formula  space group  theory  result
NaIn2UCl6  R3, rhombohedral  HSE06  computed VBM–CBM gap 2.67 eV
Rb2CaHgBr6  P21/c, monoclinic  r2SCAN+rVV10  Rb 4p orbital occupancy per atom 6.0; rubidium 4p band centre (filled states only, valence band top at zero) -8.92 eV; Hg 5d orbital occupancy per atom 10; mercury 5d band centre (filled states only, valence band top at zero) -5.30 eV; Br 4p orbital occupancy per atom 5.7; bromine 4p band centre (filled states only, valence band top at zero) -1.03 eV